Calculations on Sn (space group P63/mmc) with DFT (r2SCAN) yield a density of states within about 0.2 eV of the Fermi energy of 0.026 states/eV per atom.